First-principles data

| Formula | Space group | Functional | Remark | Energy of mixing from Ni4TiSi3 and Pt4TiSi3 in the Cmm2 structure [meV/atom] |
|---|---|---|---|---|
| Ni$_3$PtTiSi$_3$ | #35 | DFT (PBEsol) | doubtful: the cell and its end members may not have kept one structure | 42.74 |